According to HSE06, hafnium-site chromium (CrHf) in Hf$_{2}$N$_{2}$Se (P6$_{3}$/mmc) has a trap level E$_{t}$ − E$_{v}$ (-1/0) of 0.38 eV, a trap depth E$_{c}$ − E$_{t}$ (-1/0) of 1.09 eV, a trap level E$_{t}$ − E$_{v}$ (-2/-1) of 1.17 eV and a trap depth E$_{c}$ − E$_{t}$ (-2/-1) of 0.30 eV.
At the DD-RSH-CAM level, a vacant oxygen site (VO) in ordered Mg$_{0.5}$Zn$_{0.5}$O (R-3m) (remark: further charges may be stable) shows a trap level E$_{t}$ − E$_{v}$ (+1/+2) of 3.61 eV, a trap depth E$_{c}$ − E$_{t}$ (+1/+2) of 2.44 eV, a trap level E$_{t}$ − E$_{v}$ (0/+1) of 4.05 eV and a trap depth E$_{c}$ − E$_{t}$ (0/+1) of 2.00 eV.